{"formula": "orthorhombic HRhS₂", "sg": "Pmn2₁", "case": "atomically thin sheet, thickness 1 layer", "xc": "rVV10", "remark": "doubtful", "mean electron mass [electron masses]": 0.17}
{"formula": "tetragonal Mn-Co compound MnCo₈", "sg": "I4/mmm", "case": "(001) surface plane, t_film = 6.9 Å", "xc": "DFT-r2SCAN", "density of states within about 0.2 eV of the Fermi level [states/eV per atom]": 0.674, "largest spin moment on one atom [μB]": 4.009}